Simulation summary

monoclinic HfO2, N–Zr defect pair (N_O–Zr_Hf), charge 0, spin 1/2, on the O site with 3 Hf at a mean 2.08 Å, about C1 symmetry, nucleus: O with 3 Hf at 2.14 to 2.26 Å and 1 Zr at 2.25 Å, 2.97 Å from the atom with the most spin by hybrid DFT (HSE06) (remark: this charge is never the stable one) -> ¹⁷O Fermi contact term -4.81 MHz, electron–nuclear dipolar coupling constant T for ¹⁷O (A∥ = A_iso + 2T) -2.45 MHz, ¹⁷O quadrupolar coupling constant CQ -0.59 MHz, quadrupolar asymmetry parameter ηQ 0.43, local spin population from Voronoi analysis 0.015 electrons, Ns↑ − Ns↓ in the atom's PAW sphere 0.001 electrons